C12H18N4O6 in P21/c
functional: r²SCAN+rVV10
effective mass of holes in the c direction: 7.0 m₀
hole eff. mass (b direction): 7.7 m₀

KLi2CeI6 in R3
functional: r²SCAN+U
nearest-neighbour Li–I distance: 2.96 Å
nearest-neighbour Ce–I distance: 3.16 Å
nearest-neighbour K–I distance: 3.41 Å

Cr2Te2BrCl in Pmm2
functional: r²SCAN+rVV10
nearest-neighbour Cr–Cl distance: 2.41 Å
nearest-neighbour Cr–Br distance: 2.52 Å
nearest-neighbour Cr–Te distance: 2.70 Å

ZrAt2Br in Cmcm
functional: r²SCAN+rVV10
CIELAB lightness L*: 52
redness (a*): 0.00
b* coordinate in CIELAB colour space: -13
chroma (C*ab): 13

RhPdCuGe in F-43m
functional: r2SCAN meta-GGA
remark: elastically unstable
elastic constant C11: 127 GPa
elastic constant C12: 236 GPa
elastic constant C44: 74.7 GPa

CaCu3MnRu3O12 in R-3
functional: r²SCAN+U
Bader volume averaged over Ca sites: 11.0 Å3
Bader volume averaged over Cu sites: 9.5 Å3
Bader volume averaged over Mn sites: 7.8 Å3
Bader volume averaged over Ru sites: 10.2 Å3
Bader volume averaged over O sites: 10.6 Å3

MgRhSi3 in Imm2
functional: r2SCAN meta-GGA
ε1 at 633 nm: 2.2
imaginary part of the dielectric function at 633 nm: 27

CaAg2Al3 in P6/mmm
functional: r2SCAN meta-GGA
electric field gradient Vzz at Ca: 1.47 ×10²¹ V/m²
ηQ(Ca): 0.00
size of the Ca NMR quadrupolar coupling CQ: 1.45 MHz
maximum calcium nuclear quadrupole resonance (NQR) frequency: 0.310 MHz
electric field gradient Vzz at Ag: -4.10 ×10²¹ V/m²
ηQ(Ag): 0.00

AgCu5S4 in Pmmn
functional: r2SCAN meta-GGA
formation energy from the elements: -0.19 eV atom⁻¹

RbUSe2F in P21/m
functional: HSE06 hybrid DFT
computed smallest valence-to-conduction band separation at the same k-point: 2.56 eV

NiTe2O5 in Pnma
functional: r²SCAN+U shifted to the HSE06 gap
n∞: 2.13
electronic part of the relative permittivity (εel): 4.52
index of refraction at 589 nm: 2.20
optical birefringence (λ → ∞): 0.121
birefringence Δn at 589 nm: 0.143
Abbe coefficient: 20

Tl2(SH)Br in P21/m
functional: r²SCAN+rVV10
thallium 6s occupation number per atom: 1.9
mean energy of the filled thallium 6s states measured from the valence band edge: -4.14 eV
thallium 6p occupation number per atom: 0.9
hydrogen 1s occupation number per atom: 0.5
mean energy of the filled hydrogen 1s states measured from the valence band edge: -5.04 eV
sulfur 3p occupation number per atom: 4.5

C5H4AgN5O4 in P21/c
functional: r²SCAN+rVV10
formation energy from the elements: -0.19 eV atom⁻¹

Mg5AgZn4 in P4/mmm
functional: r2SCAN meta-GGA
optical absorption per unit volume of a small spherical particle in water between 400 and 700 nm: 7.5 μm²/μm³
optical absorption per unit volume of a small spherical particle in water between 700 and 1350 nm: 1.3 μm²/μm³

ZnSnAsP in Cc
functional: r2SCAN meta-GGA
shear modulus: 39.5 GPa
E-modulus: 99.2 GPa
Poisson's ratio σ: 0.26
mass density: 5.04 g/cm^3
bulk modulus: 67.7 GPa
elastic anisotropy index Aᵁ: 0.55

MgTi2In3 in P4/mmm
functional: r2SCAN meta-GGA
size of the Ti NMR quadrupolar coupling CQ: 20.5 MHz
maximum titanium nuclear quadrupole resonance (NQR) frequency: 4.40 MHz